- hexagonal Al2SmC2 (P6_3/mmc): r2SCAN meta-GGA (remark: 4f moments left out) magnetization M 0.00 μB/atom
- tetragonal PdIBr (P4_2/n): r2SCAN meta-GGA magnetization M 0.00 μB/atom
- tetragonal ReV5Si2 (P-4m2): linear response in r²SCAN electron-phonon coupling strength 0.31
- rhombohedral Sn3Co4YSb9 (R3), temperature: 300, bands: hse06, carriers: electrons, doping: 19: AMSET without the carriers' screening of phonons (r²SCAN's bands fitted to HSE06's, with spin-orbit coupling) Seebeck coefficient calculated with AMSET at 300 K and an electron concentration of 10¹⁹ cm⁻³ -300 uV/K, AMSET-calculated power factor (PF) at 300 K, maximised over electron concentration 32.6 μW/(cm K²), AMSET power factor at 300 K and optimal electron doping along the most favourable axis 34.9 μW/(cm K²), n-type power factor anisotropy at 300 K (AMSET, best-axis peak over worst-axis value at the same doping) 1.3, peak n-type ZT at 300 K with an assumed lattice thermal conductivity 0.63